First-principles data

Calculations on ordered Zr0.5Ti0.5B2 [Immm, No. 71] with derived from the RPA on formation and cohesion (on PBEsol's orbitals) yield a gravimetric heat of formation (RPA, exothermic positive) of 3.253 kJ/g.